DFT results

r2SCAN meta-GGA predicts that tetragonal CaFe2P2 in I4/mmm, tetragonal has a shear modulus G of 40 GPa and a modulus of elasticity of 99 GPa.

r2SCAN meta-GGA gives hexagonal LuRhAs in P-62m, hexagonal a shear modulus G of 57 GPa and a modulus of elasticity of 152 GPa.

r2SCAN meta-GGA predicts that monoclinic Cu4Zn3 in C2/m, monoclinic has a shear modulus G of 40 GPa and a modulus of elasticity of 108 GPa.

r2SCAN+rVV10 gives triclinic NaH2IO5 in P-1, triclinic a shear modulus G of 18 GPa and a modulus of elasticity of 45 GPa.